Within r²SCAN+rVV10, Ba3SmInS6 in R-3c is found to have an average Ba Bader charge of 1.49 e, an average Sm Bader charge of 1.92 e, an average In Bader charge of 1.39 e and an average S Bader charge of -1.30 e.